Calculations on a (100)-oriented surface of ferrous sulfate (FeSO4) (space group Pmn2_1, #31) (11.9 Å film) with PBEsol (remark: not the ground state) yield a surface formation energy of 0.39 J/m2.
With HSE06, we obtain for Ni substituting for Al (8-fold site) in Pd5Al3 (space group Pbam) (1 in 12) an electronic density of states near the Fermi level (within about 0.4 eV) of 0.201 states/eV per atom.
Calculations on a 2D sheet of scandium oxychloride (ScOCl) with r2SCAN yield an IP of 8.72 eV.
With PBEsol, we obtain for Mg substituting for Ti (MgTi) (next to 6 Pt, 4 Ti and 2 Zn) in Ti3Pt2Zn (space group Pmma, #51) (1 in 12) an electronic density of states near the Fermi level (within about 0.4 eV) of 0.915 states/eV per atom, a net spin magnetisation per cell of 0.000 μ_B and a maximum spin magnetic moment on a single atom of 0.000 μ_B.
In experiments on GeS2 (amorphous), the shear modulus is 8.9 GPa and the Young's modulus is 20 GPa. With rVV10, we obtain for germanium disulfide (GeS2) (space group P2_1/c, #14) a harmonic mean of the directional hole effective masses of 0.669 m_e, a VRH shear modulus G of 8.93 GPa, a Young's modulus (Voigt–Reuss–Hill average) of 23.08 GPa and a Hill-averaged Poisson ratio of 0.293.
With vdW-DF-cx, we obtain for a neutral Si vacancy in BaCu2Si (space group R-3m) (32-atom cell, from the pure elements) (remark: doubtful: it includes the strain energy of another functional's geometry) an E_f of 2.71 eV.
With vdW-DF3-opt2, we obtain for SrAuCuSi2(100) surface (space group I-4m2, #119) (6.4 Å film) (remark: doubtful: it includes the strain energy of another functional's geometry) a surface formation energy of 1.17 J/m2.
Calculations on TaNb2Mo5 (space group I4/mmm, #139) with PBEsol (remark: without LO-TO splitting) yield a maximum zone-center phonon frequency (no LO-TO splitting) of 261 cm-1.
With PBEsol, we obtain for the (001) surface of Au3Ag2In2 (space group P-1) (19.8 Å film) a surface formation energy of 0.90 J/m2.
With r2SCAN, we obtain for Y2Pt4InGa(10-10) surface (space group P-3m1, #164) (11.5 Å film) an electronic density of states near the Fermi level (within about 0.2 eV) of 0.487 states/eV per atom.
Calculations on Nb3Rh7(100) surface (space group C2/m, #12) (6.9 Å film) with HSE12s (remark: doubtful: it includes the strain energy of another functional's geometry) yield a surface formation energy of 2.57 J/m2.
With PBEsol+D3, we obtain for a sheet of In2AlGaS3Se (remark: doubtful: it includes the strain energy of another functional's geometry) a mixing energy relative to isostructural In2Ga2S3Se and In2Al2S3Se sheets of 1.193 meV per atom.
Calculations on Cd2Hg3Te5(100) surface (space group Imm2, #44) (6.9 Å film) with PBEsol+D3 yield a conduction band minimum below the vacuum level of 3.74 eV.
With HSE06, we obtain for the (110) surface of Ti2TaMn (space group P4/mmm) (16.8 Å film) a workfunction of 4.45 eV.
With vdW-DF2, we obtain for FrScSe2(11-20) surface (space group P6_3/mmc, #194) (8.0 Å film) a conduction band minimum below the vacuum level of 2.56 eV.
Calculations on PtCo2CuAl4 (space group I4/mmm, #139) with r2SCAN yield a reflectivity at 589 nm of 45.30 %, a n at 589 nm of 3.040, an extinction coefficient at 589 nm of 2.431, a n at 193 nm of 1.822 and an extinction coefficient at 193 nm of 2.133.
Calculations on the (10-10) surface of FeCoNi2 (space group P-3m1) (8.5 Å film) with PBEsol yield an electronic density of states near the Fermi level (within about 0.2 eV) of 1.111 states/eV per atom, a degree of spin polarisation around E_F of -70.79 % and a maximum spin magnetic moment on a single atom of 2.769 μ_B.
With PBEsol, we obtain for Ag2Cd3HgAl2S8 (space group Pm) a heat of formation of -0.58 eV atom⁻¹.
Calculations on Hf substituting for Pu (HfPu) in MgCu2-type PuAl2 (1 in 16) with PBEsol (remark: doubtful: the moment doesn't fit the electron count, so bands are partly filled on this k-mesh) yield a net spin magnetisation per cell of 5.561 μ_B and a maximum spin magnetic moment on a single atom of 4.886 μ_B.
With GAM, we obtain for half-Heusler HfRhAs(110) surface (8.5 Å film) a surface formation energy of 1.39 J/m2.
With LDA, we obtain for a 2D sheet of Ga2SnI6 (space group R3, #146) (1 layer) a computed minimum direct energy gap of 2.277 eV.
With r2SCAN, we obtain for Co substituting for Cu (CoCu) in AuCu I (1 in 16) (remark: doubtful) an energy of substitution of 0.79 eV.
With SevenNet-0 (machine-learned potential), we obtain for Y2SiSe(11-20) surface (space group R-3m, #166) (6.1 Å film) a surface formation energy of 1.15 J/m2.
Calculations on the (100) surface of LiCaBi (space group Pnma) (11.5 Å film) with vdW-DF-C09 yield a conduction band minimum below the vacuum level of 2.45 eV.